Computed values

CCSD(T)//ωB97X-D3(BJ) run on gas-phase dissociative electron attachment e⁻ + Ta(NtBu)F → TaF⁻ + NtBu (remark: not checked against measurements) finished: thermodynamic threshold energy at 0 K = 5.44 eV
ωB97M-V//ωB97X-D3(BJ) run on gas-phase ion-pair formation e⁻ + MoF5(SMe) → MoF5⁻ + SMe⁺ (rearranged) + e⁻ (remark: not checked against measurements; far from the other functionals) finished: thermodynamic threshold energy at 0 K = 5.59 eV
r2SCAN-D4//ωB97X-D3(BJ) run on gas-phase dissociative ionization e⁻ + PMe2(NEtMe) → PMe(NEtMe) + CH3⁺ + 2 e⁻ (remark: not checked against measurements) finished: thermodynamic threshold energy at 0 K = 12.80 eV
PBE0-D3(BJ)//ωB97X-D3(BJ) run on gas-phase dissociative ionization e⁻ + Hf(OMe)4(SMe2) → Hf(OMe)4 + Me2S⁺ + 2 e⁻ (remark: not checked against measurements) finished: thermodynamic threshold energy at 0 K = 8.84 eV
CCSD(T)//ωB97X-D3(BJ) run on capture of a free electron by vapor-phase HfCl₄(C₂H₄) with dissociation to HfCl₄⁻ + C₂H₄ (remark: not checked against measurements) finished: thermodynamic threshold energy at 0 K = -0.97 eV
ωB97M-V//ωB97X-D3(BJ) run on gas-phase ion-pair formation e⁻ + CoCp(CO)(NMe3) → CoCp(CO)⁻ + NMe3⁺ + e⁻ (remark: not checked against measurements; a ground state's spin is unsure; spin-contaminated) finished: thermodynamic threshold energy at 0 K = 7.56 eV
ωB97M-V//ωB97X-D3(BJ) run on gas-phase dissociative ionization e⁻ + Pt(vtms)(CO)2 → Pt(CO)2⁺ + SiMe3(vinyl) + 2 e⁻, vtms: vinyltrimethylsilane (remark: not checked against measurements; far from the other functionals) finished: thermodynamic threshold energy at 0 K = 10.01 eV
CCSD(T)//ωB97X-D3(BJ) run on reaction C₂F₅CH=CH₂(g) + e⁻ → CH₂CHCF₂CF₂(g) + F⁺(g) + 2e⁻, parent molecule: 3,3,4,4,4-pentafluoro-1-butene finished: thermodynamic threshold energy at 0 K = 22.71 eV
ωB97M-V//ωB97X-D3(BJ) run on the gas-phase ion-pair formation e⁻ + Te(OH)(OtBu) → Te(OH)⁻ + OtBu⁺ (rearranged) + e⁻ (remark: not checked against measurements) finished: thermodynamic threshold energy at 0 K = 6.47 eV
CCSD(T)//ωB97X-D3(BJ) run on the gas-phase dissociative ionization e⁻ + GaCl3(NCMe) → GaCl3 + MeCN⁺ + 2 e⁻, NCMe: acetonitrile (remark: not checked against measurements) finished: thermodynamic threshold energy at 0 K = 13.07 eV
CCSD(T)//ωB97X-D3(BJ) run on gas-phase dissociative ionization e⁻ + Mg(NMe2)(OH) → Mg(OH) + NMe2⁺ (rearranged) + 2 e⁻ (remark: not checked against measurements) finished: thermodynamic threshold energy at 0 K = 8.67 eV
ωB97M-V//ωB97X-D3(BJ) run on gas-phase ion-pair formation e⁻ + BMe3(SMe2) → BMe2(SMe2)⁺ + CH3⁻ + e⁻ (remark: not checked against measurements) finished: thermodynamic threshold energy at 0 K = 8.59 eV
CCSD(T)//ωB97X-D3(BJ) run on gas-phase dissociative electron attachment e⁻ + Nb(OEt)2 → Nb(OEt) + OEt⁻ (remark: not checked against measurements) finished: thermodynamic threshold energy at 0 K = 3.73 eV
PBE0-D3(BJ)//ωB97X-D3(BJ) run on gas-phase dissociative electron attachment e⁻ + InCp3 → InCp2 + Cp⁻ (remark: not checked against measurements) finished: thermodynamic threshold energy at 0 K = 0.28 eV
PBE0-D3(BJ)//ωB97X-D3(BJ) run on gas-phase channel e⁻ + Fe(CO)₃·C4H8O → Fe(CO)₃ + C4H8O•⁺ + 2 e⁻, thf: tetrahydrofuran (remark: not checked against measurements) finished: thermodynamic threshold energy at 0 K = 10.06 eV
B2GP-PLYP-D3(BJ)//ωB97X-D3(BJ) run on gas-phase dissociative ionization e⁻ + BMe(NMe2)2 → BMe(NMe2) + NMe2⁺ (rearranged) + 2 e⁻ (remark: not checked against measurements) finished: thermodynamic threshold energy at 0 K = 10.33 eV
r2SCAN-D4//ωB97X-D3(BJ) run on the gas-phase dissociative ionization e⁻ + Mn(OH)(hfac) → Mn(hfac)⁺ + OH + 2 e⁻, hfac: hexafluoroacetylacetonato (remark: not checked against measurements) finished: thermodynamic threshold energy at 0 K = 11.40 eV
CCSD(T)//ωB97X-D3(BJ) run on gas-phase dissociative electron attachment e⁻ + TiCp(NMe2) → Ti(NMe2)⁻ + Cp (remark: not checked against measurements) finished: thermodynamic threshold energy at 0 K = 3.76 eV
r2SCAN-D4//ωB97X-D3(BJ) run on gas-phase dissociative ionization e⁻ + W(C2Me2)(CO)5 → W(C2Me2)(CO)4 + CO⁺ + 2 e⁻, C2Me2: 2-butyne (remark: not checked against measurements) finished: thermodynamic threshold energy at 0 K = 14.79 eV
CCSD(T)//ωB97X-D3(BJ) run on gas-phase dissociative ionization e⁻ + Hf(NH2)3(NMe2) → Hf(NH2)2(NMe2)⁺ + NH2 + 2 e⁻ (remark: not checked against measurements) finished: thermodynamic threshold energy at 0 K = 10.18 eV
r2SCAN-D4//ωB97X-D3(BJ) run on gas-phase dissociative ionization e⁻ + YCl2(NHtBu) → YCl2⁺ + NHtBu + 2 e⁻ (remark: not checked against measurements) finished: thermodynamic threshold energy at 0 K = 10.46 eV
r2SCAN-D4//ωB97X-D3(BJ) run on the gas-phase dissociative electron attachment e⁻ + Si(OMe)3(acac) → Si(OMe)3⁻ + acac, acac: acetylacetonato (remark: not checked against measurements) finished: thermodynamic threshold energy at 0 K = 2.98 eV
CCSD(T)//ωB97X-D3(BJ) run on the gas-phase dissociative electron attachment e⁻ + Te(NH2)(NEt2) → Te(NEt2) + NH2⁻ (remark: not checked against measurements) finished: thermodynamic threshold energy at 0 K = 1.48 eV
PBE0-D3(BJ)//ωB97X-D3(BJ) run on gas-phase dissociative electron attachment e⁻ + P(NEt2)2(OH) → P(NEt2)(OH)⁻ + NEt2 (remark: not checked against measurements) finished: thermodynamic threshold energy at 0 K = 2.41 eV